1. orthorhombic CoAs (101) surface (space group Pnma), outermost layer As, subsurface Co2As: DFT (r2SCAN) tensile surface stress averaged over directions 3.6 N/m
2. cubic BaSnO3 (110) surface, outermost layer half a layer of O, subsurface BaSnO: DFT (r2SCAN) filled surface states above valence top 0.42 eV, tensile surface stress averaged over directions 0.0 N/m
3. CdIn4As4Se (space group R3m), Se vacancy, in the growth that favours it most: r²SCAN+rVV10 with HSE06 band edges formation energy with Fermi level in mid gap 1.41 eV
4. cubic Ti2Ni (100) surface (space group Fd-3m), outermost layer Ti, subsurface 4 Ti: DFT (r2SCAN) work function 3.81 eV
5. MgSnN2 (space group Pna21), Al on Mg's site, in equilibrium with the phases into which the crystal would decompose: r²SCAN with HSE06 band edges formation energy with Fermi level in mid gap -0.10 eV
6. tetragonal BaAg2O2 (space group I4_1/amd), Ag vacancy: r²SCAN with HSE06 band edges transition level above valence band (0/-1) 0.47 eV, transition level below conduction band (0/-1) 2.59 eV
7. InGaS3 (space group Cmc21), Sn on In's site: r²SCAN+rVV10 with HSE06 band edges unpaired electrons (charge +1) 0.00, unpaired electrons (charge 0) 1, unpaired electrons (charge -1) 0.00
8. In0.867Sc0.133N (space group P63mc), random alloy: hybrid DFT (HSE06) calculated band gap with spin-orbit coupling 1.32 eV
9. trigonal Bi2Mg4O9 (01-11) surface (space group P-3c1), outermost layer O, subsurface Mg and O: DFT (r2SCAN) surface energy 1.55 J/m²
10. orthorhombic Sc3HfCo4 (010) surface (space group Pmmm), outermost layer ScHfCo2, subsurface Sc2Co2 and, on the other side, outermost layer Sc2Co2, subsurface ScHfCo2: DFT (r2SCAN) mean surface energy 2.01 J/m², mean tensile surface stress averaged over directions 1.0 N/m
11. monoclinic ZrS3 (space group P2_1/m), interstitial H: r²SCAN+rVV10 with HSE06 band edges transition level above valence band (+1/-1) 1.11 eV, transition level below conduction band (+1/-1) 0.87 eV
12. tetragonal AgAl5Se8 (101) surface (space group P-42m), outermost layer Se, subsurface Se and 2 Al: r²SCAN+rVV10 empty surface states below conduction bottom 0.17 eV, tensile surface stress averaged over directions 0.5 N/m
13. BaCaAs2 (space group P-6m2), (10-10) surface, ending in Ca over 2 As, from the bulk band edges: r²SCAN+rVV10 electron affinity 2.27 eV
14. monoclinic HfZrO4 (space group Pc), Ga–Ta complex (Ga_Hf–Ta_Hf), alloy with ordered site occupancy: DFT (r2SCAN) (remark: some electrons of Ga_Hf–Ta_Hf(-4) may be the host's own; the host may rearrange around Ga_Hf–Ta_Hf(-4); some electrons of Ta_Hf(-3) may be the host's own) binding energy (positive if they attract) (Ga_Hf(-1) + Ta_Hf(-3) → Ga_Hf–Ta_Hf(-4)) -0.18 eV
15. monoclinic SrNb2O6 (space group P2_1/c), O vacancy, 4e site (0.25, 0.14, 0.37): r²SCAN with HSE06 band edges (remark: further charges may be stable) unpaired electrons (charge +2) 0.00, unpaired electrons (charge +1) 1
16. rhombohedral Na2CeI6 (space group R-3): r²SCAN+rVV10 layer electron affinity 5.94 eV, layer thickness between outermost nuclei 3.56 Å, layer strain when freed 0.0 %, layer spacing in the crystal 6.91 Å, shortest contact between layers 4.19 Å
17. orthorhombic CdSnAsP (space group I2_12_12_1), O incorporated on the P sublattice, at the chemical potential limit most favorable to the defect: r²SCAN+rVV10 with HSE06 band edges (remark: further charges may be stable) formation energy with Fermi level at valence band top (charge +1) 1.35 eV, formation energy with Fermi level at valence band top (charge 0) 2.07 eV, formation energy with Fermi level at valence band top (charge -1) 2.69 eV
18. rhombohedral CdAl4Sb4S (space group R3m), Si incorporated on the Al sublattice, Wyck. 3a, frac. coords. 0 0 0.6, most defect-favoring growth limit: r²SCAN+rVV10 with HSE06 band edges formation energy with Fermi level in mid gap 0.74 eV
19. monoclinic ZrO2 (space group P21/c), Ga on Zr's site next to Ta on Zr's site: hybrid DFT (HSE06) (remark: the host may rearrange around Ga_Zr–Ta_Zr(+2)) net spin moment (charge +2) 2 μB
20. monoclinic Cu2In2Te3S (space group C2), In-on-Cu antisite: hybrid DFT (HSE06) (remark: further charges may be stable) transition level above valence band (+2/0) 0.84 eV, transition level below conduction band (+2/0) 0.15 eV
21. hexagonal WSe2 (0001) surface (space group P-6m2), outermost layer Se, subsurface W, Se, Se, W, Se and Se, from the bulk band edges: hybrid DFT (HSE06) ionization potential 5.23 eV [lab value: WSe2 (P63/mmc): ionisation energy 5.3 eV ((0001) face, photoemission)]
22. tetragonal Mg2HgCdS4 (space group I-42m), hole self-trapping: DFT (r2SCAN) trapping energy 0.03 eV, level above valence band 0.89 eV, distortion energy 0.86 eV
23. monoclinic Sb3O4Cl (110) surface (space group P2/c), outermost layer Sb, subsurface O, from the bulk band edges: DFT (r2SCAN) electron affinity 2.66 eV
24. 4H-SiC, Mg–Mg complex (Mg_Si–Mg_Si): hybrid DFT (HSE06) (remark: Mg_Si–Mg_Si can rearrange into a lower defect; another spin is within 0.1 eV) net spin moment (charge +1) 5 μB, net spin moment (charge 0) 2 μB, net spin moment (charge -1) 3 μB, net spin moment (charge -2) 2 μB